{"formula": "Al2PAs", "sg": "R3m", "case": "neutral Al vacancy (next to 1 As and 3 P), 52-atom cell, from the pure elements", "xc": "PBEsol", "remark": "doubtful: it includes the strain energy of another functional's geometry", "E_f [eV]": 4.85}
{"formula": "Ge2Sn", "sg": "P-3m1, No. 164", "xc": "PBEsol", "cell volume per atom [Å³/atom]": 26.7}
{"formula": "ordered K0.25Rb0.75Bi2", "sg": "P-4m2, No. 115", "xc": "PBEsol", "ρ [g/cc]": 7.615, "⟨dNN⟩ [angstrom]": 3.489, "a-axis lattice constant [angstrom]": 6.643, "c lattice constant [angstrom]": 9.723, "mean separation ⟨d⟩ between potassium and its 16 closest neighbors [angstrom]": 3.973, "mean separation ⟨d⟩ between rubidium and its 16 closest neighbors [angstrom]": 3.988}
{"formula": "FeCoB(1 1 0)", "sg": "Fmmm, No. 69", "case": "slab thickness = 5.3 Å", "xc": "PBEsol", "⟨dNN⟩ [angstrom]": 2.037, "extent of the slab's atomic coordinates along the surface normal [angstrom]": 4.657, "shortest interatomic distance [angstrom]": 1.971}